Calculated properties

monoclinic HfO2(010) between TiN(001) electrodes with 7.5 more O per nm², Hf atom (bonded to 7 O at 2.08 to 2.26 Å; 5.5 Å into the monoclinic HfO2(010) from the electrode's outer plane) in a stack | PBEsol ΔSCF on r²SCAN geometries (remark: atoms' shifts narrowly missed their lab check; one small model of the interface; the shift's zero is unsure by a few tenths of an eV; the frozen core made Hf's shifts 21% too large in test molecules) | core-level Hf 4f binding-energy shift (relative to the mean line 3 to 5.5 Å from the metal in the monoclinic HfO2(010)) 0.25 eV | initial-state part of the Hf 4f shift (relative to the mean line 3 to 5.5 Å from the metal in the monoclinic HfO2(010)) 0.19 eV | final-state (screening) part of the Hf 4f shift (relative to the mean line 3 to 5.5 Å from the metal in the monoclinic HfO2(010)) 0.06 eV
monoclinic HfO2 (P21/c), (V_O + V_Hf) complex, charge -2, on the O site with 3 Hf at 2.04 to 2.14 Å, atom: Hf with 7 O at 2.00 to 2.34 Å, 3.3 Å from the defect | HSE06 ΔSCF on r²SCAN geometries (remark: such values missed their lab check, which had only other elements; the frozen core may make Hf's shifts 10 to 20% too large) | core-level Hf 4f binding-energy shift (relative to the perfect crystal) -0.81 eV
bilayer of a-HfO2 on top of a-SiO2, Hf atom (bonded to 6 O at 2.01 to 2.81 Å; 2.0 Å from the defect's centre; 4.8 Å into the amorphous HfO2 from the interface) at an O vacancy (charge 0; 5.5 Å into the amorphous HfO2 from the interface) in a stack | HSE06 ΔSCF (remark: atoms' shifts narrowly missed their lab check; one small model of the interface; the frozen core made Hf's shifts 21% too large in test molecules) | core-level Hf 4f binding-energy shift (relative to the same atom without the defect) -0.81 eV
amorphous HfO2 on amorphous In3GaZn2O8, Hf atom (bonded to 6 O at 1.98 to 2.22 Å; 5.5 Å into the amorphous HfO2 from the interface) in a stack | r²SCAN ΔSCF on HSE06 geometries (remark: atoms' shifts narrowly missed their lab check; one small model of the interface; the frozen core made Hf's shifts 21% too large in test molecules) | core-level Hf 4f binding-energy shift (relative to the mean line inside the amorphous HfO2) 0.01 eV
hafnium zirconium oxide HfZrO4 (Pc), (Ga_Hf + F_O) complex, polar orthorhombic phase, Hf and Zr in alternate (001) planes, charge 0, on the O site with 2 Hf at 2.04 to 2.13 Å and 1 Zr at 2.17 Å, atom: Hf with 1 F at 2.07 Å and 6 O at 2.09 to 2.23 Å, 2.1 Å from the defect | HSE06 ΔSCF on r²SCAN geometries (remark: such values missed their lab check, which had only other elements; the frozen core may make Hf's shifts 10 to 20% too large) | core-level Hf 4f binding-energy shift (relative to the perfect crystal) 0.28 eV
amorphous HfO2 on monolayer WSe2, Hf atom (bonded to 7 O at 1.98 to 2.34 Å; 2.0 Å from the defect's centre; 2.9 Å into the amorphous HfO2 from the interface) at an O dangling bond (backed by two Hf) (charge -1; 1.6 Å into the amorphous HfO2 from the interface) in a stack | r²SCAN ΔSCF on HSE06+D3(BJ) geometries (remark: atoms' shifts narrowly missed their lab check; one small model of the interface; the frozen core made Hf's shifts 21% too large in test molecules) | core-level Hf 4f binding-energy shift (relative to the mean line inside the amorphous HfO2 without the defect) 0.06 eV
amorphous HfO2 on amorphous Al2O3, Hf atom (bonded to 6 O at 1.99 to 2.63 Å; 2.1 Å from the defect's centre; 2.8 Å into the amorphous HfO2 from the interface) at an O vacancy (charge 0; 1.7 Å into the amorphous HfO2 from the interface) in a stack | r²SCAN ΔSCF on HSE06 geometries (remark: atoms' shifts narrowly missed their lab check; one small model of the interface; the frozen core made Hf's shifts 21% too large in test molecules) | core-level Hf 4f binding-energy shift (relative to the same atom without the defect) -0.38 eV
orthorhombic Hf0.5Zr0.5O2(100) on amorphous SiO2, Hf atom (bonded to 7 O at 2.02 to 2.25 Å; 6.4 Å into the orthorhombic Hf0.5Zr0.5O2 from the interface) in a stack | r²SCAN ΔSCF on HSE06 geometries (remark: atoms' shifts narrowly missed their lab check; one small model of the interface; the alloy is an ordered stand-in; the frozen core made Hf's shifts 21% too large in test molecules) | core-level Hf 4f binding-energy shift (relative to the mean line inside the orthorhombic Hf0.5Zr0.5O2) -0.01 eV
Hf0.5Zr0.5O2 on SiO2/Si(001), Hf atom (bonded to 6 O at 1.97 to 2.38 Å; 3.5 Å into the amorphous Hf0.5Zr0.5O2 from the SiO2/Hf0.5Zr0.5O2 interface nearest the channel's lower face) in a stack | PBEsol ΔSCF on HSE06 geometries (remark: atoms' shifts narrowly missed their lab check; one small model of the interface; a final state kept from drawing electrons into an empty level; the frozen core made Hf's shifts 21% too large in test molecules) | core-level Hf 4f binding-energy shift (relative to the mean line inside the amorphous Hf0.5Zr0.5O2) 0.16 eV | initial-state part of the Hf 4f shift (relative to the mean line inside the amorphous Hf0.5Zr0.5O2) 0.16 eV | final-state (screening) part of the Hf 4f shift (relative to the mean line inside the amorphous Hf0.5Zr0.5O2) 0.00 eV
bilayer of a-HfO2 on top of a-In2O3, Hf atom (bonded to 7 O at 2.04 to 2.36 Å; 0.7 Å into the amorphous HfO2 from the interface) in a stack | r²SCAN ΔSCF on HSE06 geometries (remark: atoms' shifts narrowly missed their lab check; one small model of the interface; the frozen core made Hf's shifts 21% too large in test molecules) | core-level Hf 4f binding-energy shift (relative to the mean line inside the amorphous HfO2) 0.05 eV